Computed values

Pb2SeTe (R-3m) (-0.5% biaxial strain in the (0001) plane) was studied in GGA-PBE, where its cell length a equals 4.488 angstrom, its lattice parameter c equals 22.21 angstrom, its mass density equals 7.986 g/cc, its mean nearest-neighbour distance equals 3.152 angstrom, its shortest Se nearest-neighbour distance equals 3.118 angstrom and its largest Se–ligand distance in the first coordination shell equals 3.118 angstrom.
Within LAK, Al3S4 (Fd-3m) is found to have a N(E) within ~0.4 eV of EF of 0.225 states/eV per atom.
Within TPSS, C2Ge3Si7 (Cm) is found to have a N(E) within ~0.4 eV of EF of 0.138 states/eV per atom.
Within optB88-vdW, WMo3S6Se2 (P-6m2) (+2.25% uniaxial strain along [11-20], other dimensions held) is found to have a calculated band-gap energy of 0.57 eV.
Within DFT-LDA, TiWAl2 (Pmmm) is found to have a N(E) within ~0.2 eV of EF of 0.527 states/eV per atom and an avg. Fermi velocity vF of 4.158 10⁵ m/s.
Within HSE06@PBE, WMoSeTe3 (P3m1) (+2.25% shear strain between [11-20] and [1-100]) is found to have a calculated band-gap energy of 1.05 eV.
Within GGA-PBE, a sheet of WMoS4 (remark: without LO-TO splitting) is found to have a maximum zone-center phonon frequency (no LO-TO splitting) of 447 cm-1.
Within r²SCAN, SnGeSi4 (P3m1) is found to have a C13 of 34.27 GPa, a C33 of 173.1 GPa, a C44 of 49.33 GPa, a Poisson's ratio (Voigt–Reuss–Hill average) of 0.215, a HV (empirical estimate) of 8.349 GPa and a polycrystalline P-wave velocity of 6.430 km/s.
SrMg2N2 (P4mm) (-1.5% uniaxial strain along [100]) was studied in GGA-PBEsol, where its mh* (harmonic average over directions) equals 1.140 m_0, its ΔE vs. the undeformed cell equals 2.045 meV atom⁻¹ and its stress along the uniaxial loading direction (positive for tension) equals -2.636 GPa.
Ta3Nb2VN6 (P3) (-1.2% biaxial strain in the (0001) plane) was studied in GGA-PBE, where its calculated band-gap energy equals 0.00 eV.
Mo3ReS8 (Pm) (+1.6% biaxial strain in the (001) plane) was studied in PBE+D3(BJ), where its N(E) within ~0.4 eV of EF equals 0.265 states/eV per atom, its ΔE vs. the undeformed cell equals 5.741 meV atom⁻¹ and its half-trace of the in-plane stress tensor (compression negative) equals 3.266 GPa.
In experiments on ZnO (F-43m), a = 4.47 Å (zinc-blende). In experiments on ZnO (phase not stated), the density is 5.68 g/cm³ (single crystal, hexagonal, class 6mm). B3 ZnO was studied in GGA-PBEsol, where its cell length a equals 4.559 angstrom, its mass density equals 5.706 g/cc, its mean nearest-neighbour distance equals 1.974 angstrom, its shortest O nearest-neighbour distance equals 1.974 angstrom and its largest O–ligand distance in the first coordination shell equals 1.974 angstrom.
fct CoPt was studied in GGA-PBEsol (remark: without LO-TO splitting), where its maximum zone-center phonon frequency (no LO-TO splitting) equals 224 cm-1.
Within MACE-MPA-0 (machine-learned potential), CdMnS2 (R-3m) is found to have a Voigt–Reuss–Hill shear modulus of 26.23 GPa, a VRH-averaged elastic modulus E of 70.26 GPa, a C11 of 109.3 GPa, a C12 of 53.72 GPa, a C13 of 55.40 GPa and a C33 of 108.0 GPa.
GaAl5P6 (Pmm2) (on the lattice of GaAl5As6) was studied in PBE0, where its calculated minimum direct band gap equals 3.130 eV.
LiTl2Bi3Se6 (C2/m) (+0.75% biaxial strain in the (010) plane) was studied in GGA-PBE, where its cell length a equals 14.84 angstrom, its unit-cell parameter b equals 4.247 angstrom, its lattice parameter c equals 12.46 angstrom, its mass density equals 7.195 g/cc, its mean nearest-neighbour distance equals 2.980 angstrom and its shortest Tl nearest-neighbour distance equals 3.202 angstrom.